First-principles data

- Y-doped Σ7 (21-30)[0001] symmetric tilt grain boundary of hcp Ru, one solute atom per 0.61 nm²: DFT-r2SCAN (remark: not checked against measurements; the host has moments that may be an artifact) solute segregation energy at the as-cleaved fracture surface, no redistribution to more stable sites, relative to a substitutional site in bulk Ru (negative means attraction to the surface) -3.80 eV